First-principles data

Within BEEF-vdW on rescaled rev-vdW-DF2 geometries, Mo/Si-terminated tetragonal MoSi2(110) with one Si atom 4.5 Å below the surface replaced by Ir (remark: the same calculation in rev-vdW-DF2 missed its lab check on pure metals) is found to have a formation energy of substitutional Ir on the Si site (referenced to the elemental solids) of 2.84 eV.
Within rev-vdW-DF2, niobium replacing one silicon atom in the topmost atomic plane of the cobalt/silicon-terminated (110) surface of CoSi2 (remark: this method missed its lab check on pure metals) is found to have a formation energy of substitutional Nb on the Si site (referenced to the elemental solids) of 0.87 eV and an energy of segregation from the corresponding site 3.8 Å deep to this site (negative if favorable) of 0.42 eV.
Within RPBE on rescaled rev-vdW-DF2 geometries, Ir in place of one Ru atom 4.2 Å below the Al/Ru-terminated RuAl(110) surface (remark: the same calculation in rev-vdW-DF2 missed its lab check on pure metals) is found to have a formation energy of substitutional Ir on the Ru site (referenced to the elemental solids) of -0.83 eV.
Sc substituting for one Ti atom at a depth of 5.1 Å in Si/Ti-terminated TiSi(210) (b < c < a setting) was studied in rev-vdW-DF2 (remark: this method missed its lab check on pure metals), where its formation energy of substitutional Sc on the Ti site (referenced to the elemental solids) equals 0.18 eV.
Y on Ti's site in amorphous Ti35Al15N50 (mean over sites) was studied in RPBE on r²SCAN geometries (remark: not checked against measurements; a learned potential made the glass), where its formation energy of the substitutional atom, bulk Y and Ti references equals 0.07 eV.
Br in place of one Ni atom 1.7 Å below the ferromagnetic Ni(100) surface (Br relaxes off the site) was studied in RPBE on rescaled rev-vdW-DF2 geometries (remark: the same calculation in rev-vdW-DF2 missed its lab check on pure metals; metastable, as the impurity lies over 1 eV lower away from the site), where its E_sub (Br from HBr(g) − ½ H2(g), Ni to FM bulk Ni) equals 3.05 eV and its energy of segregation from the corresponding site 5.2 Å deep to this site (negative if favorable) equals -0.12 eV.
Within rev-vdW-DF2, a single Nb dopant replacing a host atom 0.7 Å under the Ru(10-10) surface (remark: this method missed its lab check on pure metals) is found to have a formation energy of substitutional Nb on the Ru site (referenced to the elemental solids) of -1.06 eV and an energy of segregation from the corresponding site 4.6 Å deep to this site (negative if favorable) of -0.46 eV.
Within BEEF-vdW on rescaled rev-vdW-DF2 geometries, one Rh atom filling a single Mo vacancy 1.5 Å beneath the Si-terminated (110) facet of Mo3Si (remark: the same calculation in rev-vdW-DF2 missed its lab check on pure metals) is found to have a formation energy of substitutional Rh on the Mo site (referenced to the elemental solids) of 0.36 eV and an energy of segregation from the corresponding site 4.1 Å deep to this site (negative if favorable) of -0.22 eV.